Computed values

1. a-InGaZnO4 cooled at a rate of 270 × 10¹² K/s, Ga atom (bonded to 4 O; 2.60 Å from the defect) at interstitial H (charge +1; as a hydroxyl; nearest metals Zn at 2.5 Å, Ga at 2.6 Å, In at 2.6 Å, Zn at 2.9 Å and In at 3.1 Å): DFT (r2SCAN) (remark: not checked against measurements; a learned potential made the glass; without the cell's charged background, about 0.2 eV higher per unit of positive charge; with the core hole its sign may differ) initial-state Ga 1s binding-energy shift (relative to its element's mean in the defect-free film) 0.05 eV, initial-state Ga 1s binding-energy shift (relative to the same atom without the defect) 0.24 eV